Simulation summary

We ran r²SCAN on ordered CaMo0.5W0.5O4 (I-4) (remark: doubtful: it includes the strain energy of another functional's geometry) and found that its energy relative to the composition-weighted average of CaWO4 and CaMoO4 in their I41/a forms is 0.146 meV atom⁻¹.